DFT results

Compound, Space group, Case, Theory, Remark, Electron effective mass [mₑ]
Sc₄GaN₅ (scandium gallium nitride), R3̄m, -, DFT-LDA, doubtful: the gap is so narrow that the bands may be inverted, 0.29
MgLa₂O₄ (magnesium lanthanum oxide), I4/mmm, -, r2SCAN meta-GGA, -, 0.56
CO₈Si₂Sn, P3m1, -, DFT (PBEsol), -, 0.80
ScBi₂GaO₆ (scandium bismuth gallium oxide), R3̄, biaxially strained by -1% in the (0001) plane, DFT-LDA, -, 0.43
Sb₂Te₃, -, ultrathin sheet, r2SCAN+D3(BJ), -, 0.11
cubic Na₂O₄W, -, biaxially strained by +0.8% in the (001) plane, DFT (PBEsol), -, 0.54
t-HfO₂, -, biaxially strained by -0.5% in the (001) plane, DFT (PBE), -, 0.92
MoO₃ (molybdenum oxide), -, "ultrathin sheet, strained -0.75% along both in-plane axes", GLLB-SC, -, 0.59